Computed values

r2SCAN predicts that LiAgIn$_2$S$_4$ (I$\bar{4}$) has a ρ$_{calc}$ of 4.13 g/cm³ and an E$_{coh}$ per atom of 3.49 eV atom⁻¹.

r2SCAN gives CoTa$_3$S$_6$ (P6$_3$22) a ρ$_{calc}$ of 7.60 g/cm³, a signed distance to the hull of all other phases (positive above) of -16 meV/atom, an E$_{coh}$ per atom of 5.80 eV atom⁻¹ and a DOS at E$_F$ of 0.32 per eV per atom.

r2SCAN predicts that SnGe$_{15}$Si$_8$ (P$\bar{4}$2m) has a ρ$_{calc}$ of 4.46 g/cm³, a signed distance to the hull of all other phases (positive above) of 25 meV/atom and an E$_{coh}$ per atom of 4.09 eV atom⁻¹.

r2SCAN gives the (10$\bar{1}$) face of Ba$_6$ScAl$_4$IrO$_{15}$ (Pc) (remark: may be polar) a specific surface energy of 1.06 J/m2.

r2SCAN predicts that Mn$_2$NiPd$_5$ (Cmmm) has a net spin moment of 1.31 μ_B/atom.

r2SCAN predicts that Sc$_2$VRe$_3$ (R$\bar{3}$m) (remark: the magnetic order is undecided) has a net spin moment of 0.03 μ_B/atom.

HSE06 predicts that monoclinic Lu1 O9 Sb3 (P21/m) has a calculated smallest direct band-gap energy E$_g$,dir of 3.37 eV.

r2SCANh predicts that Ag$_{16}$Cd$_7$PdGe$_8$S$_{32}$ (P1) has a cell volume per atom of 22.8 Å^3/atom.

r2SCAN gives TaIrB (Pnma) a cell volume per atom of 12.5 Å^3/atom.

r2SCAN predicts that the (112) face of Ac$_3$Cu$_4$Ge$_4$ (Immm) has a specific surface energy of 1.05 J/m2.

HSE06 predicts that CsNb$_3$O$_6$ (P$\bar{6}$2m) has a calculated bandgap of 0.88 eV.

r2SCAN predicts that Ca$_2$IrTaO$_6$ (P2$_1$/c) has a ρ$_{calc}$ of 7.73 g/cm³, a signed distance to the hull of all other phases (positive above) of 43 meV/atom and an E$_{coh}$ per atom of 6.31 eV atom⁻¹.